BEEF-vdW run on potassium tetrafluoromanganate(III) (space group P2_1/c), (010) face, t_film = 3.8 Å finished: electron affinity = 5.46 eV
PBEsol+D3(BJ) run on MgLa2SiO6 (100) surface (space group I4/m), t_film = 8.0 Å finished: electron affinity = 2.26 eV
HSE06 run on SnGe2SeTe2 (010) surface (space group Cm), t_film = 6.3 Å finished: electron affinity = 4.18 eV
HSE06 run on α-gallium(II) bromide (001) surface (space group Pnna), t_film = 5.0 Å finished: electron affinity = 2.82 eV
PBEsol run on scandium gallium aluminum nitride Sc2Ga3AlN6 (space group Cmmm), (010) face, t_film = 19.2 Å finished: electron affinity = 3.42 eV
HSE06 run on indium aluminum sulfide InAlS3, atomically thin sheet finished: electron affinity = 4.33 eV
optB88-vdW run on barium silver hafnium selenide BaAg2HfSe4 (space group I222), (001) face, t_film = 12.7 Å finished: electron affinity = 3.92 eV
PBEsol run on In3Al2N2P3 (100) surface (space group Imm2), t_film = 7.5 Å finished: electron affinity = 4.44 eV
PBEsol run on gallium antimonide (001) surface (space group P4_2/mnm), t_film = 8.7 Å finished: electron affinity = 4.18 eV; vs experiment: GaSb (F-43m): electron affinity = 4.06 eV (approximate value)
PBEsol run on tin zinc oxide SnZnO2 (space group Pm), (010) face, t_film = 11.9 Å finished: electron affinity = 3.33 eV
r2SCAN run on Hg3S2Se (010) surface (space group Cc), t_film = 6.3 Å finished: electron affinity = 4.59 eV
PBEsol run on Ga4AlP4As (100) surface (space group I-4m2), t_film = 5.8 Å finished: electron affinity = 5.10 eV